{"compound": "interstitial hydrogen in amorphous indium gallium zinc oxide (In:Ga:Zn = 2:2:1)", "system": "168-atom sample no. 1", "method": "HSE06 (relaxed in HSE06)", "remark": "a learned potential made the glass; the activation energy is too high, to judge by measurements", "migration energy for long-range transport measured from the global-minimum site, charge state +1 [eV]": 1.38}
{"compound": "layer of adsorbed C5H7O2 on a Mo(321) slab", "system": "1.67 nm² cell, acac: acetylacetonate", "method": "rev-vdW-DF2", "remark": "not checked against measurements", "Ē_f per adsorbate (θ = 0.6 nm⁻², zero of energy: CH4(g), H2O(g), H2(g)) [eV]": 1.88, "Ē_f per adsorbate (θ = 1.2 nm⁻², zero of energy: CH4(g), H2O(g), H2(g)) [eV]": 1.88, "Ē_f per adsorbate (θ = 1.8 nm⁻², zero of energy: CH4(g), H2O(g), H2(g)) [eV]": 1.91, "Ē_f per adsorbate (θ = 2.4 nm⁻², zero of energy: CH4(g), H2O(g), H2(g)) [eV]": 1.95, "Ē_f per adsorbate (θ = 3.0 nm⁻², zero of energy: CH4(g), H2O(g), H2(g)) [eV]": 2.41, "Ē_f per adsorbate (θ = 3.6 nm⁻², zero of energy: CH4(g), H2O(g), H2(g)) [eV]": 2.66}
{"compound": "adsorbed SiCl on W(110)", "method": "RPBE//rev-vdW-DF2", "remark": "the same calculation in rev-vdW-DF2 missed its lab check; some starts fell apart, so it may be short-lived", "formation energy relative to SiH4(g), HCl(g) and H2(g) [eV]": -2.18}
{"compound": "otherwise clean GaN(10-10)", "system": "reaction CH3* → CH2* + H* (decomposition of an adsorbed fragment; the group's H moves to a surface N atom that is three or more bonds from its site, and its C atom bonds to a surface Ga atom that is two bonds from its site) at two bonded surface atoms (Ga-CH3 and N-H), 1.32 nm² cell", "method": "r2SCAN+rVV10", "H-N bond length of the newly formed bond in the product [Å]": 1.02, "C-Ga bond length of the newly formed bond in the product [Å]": 2.04}
{"compound": "an isolated pair of neutral B and F atoms", "system": "lowest electronic state found, head-on collision, by centre-of-mass energy", "method": "scalar-relativistic ωB97M-V", "remark": "not checked against measurements", "minimum interatomic separation R_min in a collision at 1000 eV [Å]": 0.2102, "minimum interatomic separation R_min in a collision at 3000 eV [Å]": 0.113}
{"compound": "hafnon (hafnium(IV) silicate)", "system": "(H_i + B_Si) complex, charge 0, C1 symmetry, local vibrational mode: the 2nd highest of 4", "method": "PBEsol at r2SCAN's lattice", "remark": "its lab check passed, but had no case like this", "mode frequency (harmonic) [cm⁻¹]": 1165}
{"compound": "Σ97 (5 5 12)[1-10] symmetric tilt grain boundary in bcc Ta", "method": "GGA-PBEsol", "remark": "the same calculation in r2SCAN missed its lab check; may depend on the cell's size", "interfacial energy of the grain boundary [J m⁻²]": 0.951}
{"compound": "(101) face of alpha-cristobalite SiO2 carrying 4.9 hydroxyls per square nanometre as single silanols", "system": "O atom (in C9H21HfO3; bonded to C and Hf; accepting an H bond from O; one of 3 alike) of the adsorbed product of the step O-H* + Hf(OiPr)4 → O-Hf(OiPr)3* + iPrOH, coverage 0.61 per nm²", "method": "r2SCAN+rVV10", "remark": "the product may have lower forms", "O-C bond distance [Å]": 1.43, "O-Hf bond distance [Å]": 1.99, "H···acceptor distance of the hydrogen bond accepted from O [Å]": 1.77, "height above the topmost non-hydrogen atom of the adsorbate-free surface [Å]": 1.4}
{"compound": "a-InGaZnO4 (cooling rate 270 K/ps)", "system": "O vacancy (charge +1; the missing O was bonded to 1 In and 2 Zn; nearest metals Zn at 1.7 Å, In at 1.9 Å, Zn at 2.3 Å, In at 3.3 Å and Zn at 3.3 Å)", "method": "LAK on r2SCAN geometries", "remark": "not checked against measurements; a learned potential made the glass; it may ionize in a larger cell; this form is never the stable one in HSE06", "RMS field spread σ_B of the whole In, Ga and H EPR hyperfine pattern about its center of gravity [mT]": 410.5, "root-mean-square width of the entire electron spin resonance spectrum arising from indium, gallium and hydrogen hyperfine interactions (neglecting the nucleus that broadens it most) [mT]": 15.8, "effective fraction of the ~170-atom cell over which the spin is delocalised (participation ratio)": 0.041}
{"compound": "amorphous Si3N4 with 4.3 NH2 and 4.3 NH per nm²", "system": "reaction [C6H4N3]* + MoCl5 → Cl* + [C6H4N3]MoCl4 at a full inhibitor layer of benzotriazole (bound by benzotriazole + NH2* → C6H4N3* + NH3; 3.4 per nm²), less one molecule per cell,, 1.16 nm² cell, gas at 10 Pa", "method": "transition-state theory on optB88-vdW//r2SCAN+rVV10", "remark": "not checked against measurements; its edge-sharing tetrahedra may be unusually reactive; one patch of a glass that a learned potential made; the slab has a lower form; with estimated vibrations", "log k (base 10, k in s⁻¹) for the surface reaction from the adsorbed state at 400 °C": 5.4}
{"compound": "the gas-phase reaction Sb(NEtMe)3 → Sb(NHMe)(NEtMe)2 + C2H4", "method": "ωB97M-V//PBE0-D3(BJ)", "remark": "not checked against measurements", "reaction enthalpy at 298 K [kJ mol⁻¹]": 79.7, "reaction Gibbs energy, Δ_rG, at T = 298 K and p = 1 bar [kJ mol⁻¹]": 29, "reaction Gibbs energy, Δ_rG, at T = 500 K and p = 1 bar [kJ mol⁻¹]": -7, "reaction Gibbs energy, Δ_rG, at T = 700 K and p = 1 bar [kJ mol⁻¹]": -43}
{"compound": "bare Cu2O(111)", "system": "ordered monolayer of the phosphonic acid C18H39O3P (R-PO(OH)2 → RPO3H* + H*, R = octadecyl, H* on a surface anion), 3.23 molecules per nm², 1 per cell", "method": "BEEF-vdW on rev-vdW-DF2 geometries", "remark": "this kind of calculation missed its lab check; such changes were mostly too negative; a non-stoichiometric surface may be more stable; includes a rearrangement of the surface", "work function change upon coating (vacuum level shift, no band bending) [eV]": -0.76}
{"compound": "diamond cubic Si", "space_group": "Fd-3m", "system": "In on Si's site next to Pt on Si's site, charge -1", "method": "r²SCAN", "remark": "such values missed their lab check; one k-point can split like atoms by about 0.3 eV; the frozen core may make Si's shifts 10 to 20% too large", "silicon 2p initial-state core-level shift (CLS) in binding energy with respect to the pristine crystal, for the one atom with the lower value among 2 inequivalent types 4.6 Å from the center of the defect [eV]": -0.32, "silicon 2p initial-state chemical shift in binding energy, referenced to the perfect lattice and averaged over the 2 atoms in the higher-valued of 2 distinct sets lying 4.6 Å from the centre of the defect [eV]": -0.23}
{"compound": "Ba-substituted perovskite SrTiO3 (3 Ba on Sr sites per 4 formula units)", "system": "lowest arrangement found, (110) film at 0% biaxial strain, space group Pm", "method": "HSE06 on r2SCAN+rVV10 geometries", "remark": "not checked against measurements; for one orientation of the dopants", "calculated band gap [eV]": 3.75}
{"compound": "CaTiO3 (perovskite, 8 f.u.) with Y-for-Ti substitution (×1) and interstitial H (×1)", "system": "lowest arrangement found, stress-free, space group P1, pseudocubic axes a ≤ b ≤ c", "method": "LDA", "remark": "not checked against measurements; the cell is polar, so this may be a frozen ferroelectric's response; includes local shifts around the defects", "polarization P from ionic displacements and formal charges [μC/cm2]": 10.3}
{"compound": "C2H6/C54-TiSi2(001) adsorption system with a bare substrate", "system": "coverage 0.64 per nm², intact", "method": "r2SCAN+rVV10", "remark": "not checked against measurements; the thin slab distorts; the surface is metastable, as it has a lower form", "adsorbate binding energy E_b (more negative = stronger binding) [eV]": -0.43}
{"compound": "Al-doped rutile TiO2 with 4 Al replacing Ti and 2 O vacancies per 16 formula units", "system": "lowest arrangement found, stress-free, space group C2/m, the ideal rutile cell's axes a ≤ b", "method": "GGA-PBEsol", "remark": "the same calculation in PBEsol on the r2SCAN+rVV10 structure missed its lab check", "optical relative permittivity parallel to a": 5.14, "high-frequency relative permittivity ε_∞ in the b direction": 5.08, "optical dielectric constant along the c axis": 6.41}
{"compound": "the gas-phase dissociative electron attachment e⁻ + SiMe2(nBu) → SiMe(nBu)⁻ + CH3", "method": "CCSD(T)//ωB97X-D3(BJ)", "remark": "not checked against measurements", "thermochemical threshold at 0 K [eV]": 2.15}
{"compound": "a 2-atom Cu cluster on Rh(111)", "system": "lowest form found, unreacted with the surface", "method": "RPBE", "remark": "the same calculation in r2SCAN+rVV10 missed its lab check", "cluster binding energy per atom vs. separated adatoms on the surface (positive = bound) [eV]": 0.10, "adatom detachment energy (one atom, final state an isolated adatom) [eV]": 0.21, "formation energy per metal atom (reference: bulk metal) [eV]": 0.35, "per-atom atomization energy of the supported cluster, to free atoms and the bare surface [eV]": 2.69}
{"compound": "the aqueous cleavage of the Ge-O bond of GeF3-OSiH3 (a cluster model of SiGe's oxide) by HCl", "system": "3 further explicit waters, etchant at 1 mol/L, its parts already together, associative path", "method": "PBE0-D3(BJ)/SMD//B3LYP-D4", "remark": "this method missed its lab check; in ωB97M-V/SMD it lies below a neighboring minimum, so is no barrier from that side", "ΔG(separated reactants → H-transfer TS3) at 25 °C [kJ mol⁻¹]": -30.9, "fourth transition-state free energy with respect to infinitely separated reactants (hydrogen transfer, 25 °C) [kJ mol⁻¹]": -15.0}
{"compound": "free pair of neutral indium and tungsten atoms", "system": "lowest electronic state found, spin-unrestricted", "method": "scalar-relativistic ωB97M-V", "remark": "unlike r2SCAN's", "difference between the numbers of majority- and minority-spin electrons at 1 Å": 1}
{"compound": "vacuum-separated Hf0.5Zr0.5O2 (110) slab containing 12 cation layers and constructed from the monoclinic structure (space group P21/c)", "system": "Hf and Zr in alternate planes, bare", "method": "PBEsol on r2SCAN+rVV10 geometries", "remark": "not checked against measurements", "surface energy γ (mean of both faces) [J m⁻²]": 1.45, "energy above the bulk monoclinic (P21/c) polymorph [meV per cation]": 288.8, "relative energy of the parent bulk polymorph, referenced to bulk monoclinic P21/c [meV per cation]": 0.1, "magnitude of the vacuum-level offset between the two faces [eV]": 0.10}
{"compound": "monoclinic P21/c ZrO2 with 3.12% cation-site Ca doping and 1.56% of O sites vacant for charge compensation", "system": "clamped to the polar phase's (001) plane at 0% biaxial strain, in its own lowest orientation, one quasi-random Zr31CaO63 cell", "method": "LDA", "remark": "not checked against measurements", "mean static relative permittivity at constant strain": 19.1, "static permittivity normal to the film at fixed strain, with its long axis along the film's normal and its twofold axis in the film's plane": 16.0, "⟨ε_∞⟩": 5.24, "smallest eigenvalue of the static ε_r tensor at zero strain change": 15.8, "intermediate principal static dielectric constant at constant strain": 20.4, "greatest principal value of the static relative permittivity tensor at zero strain change": 21.3}
{"compound": "polar orthorhombic (Pca2_1) Hf0.5Zr0.5O2, La on 12.5% of cation sites, Si on 6.25% of cation sites, compensating O vacancies on 3.12% of O sites", "system": "stress-free, one quasi-random Hf13Zr13La4Si2O62 cell, uniform polarization reversal through the tetragonal structure", "method": "HSE06 on r2SCAN+rVV10 geometries", "remark": "not checked against measurements; the tetragonal structure is distorted; the reversed state isn't stable", "E_b to reach the tetragonal phase [meV per formula unit]": 14.2}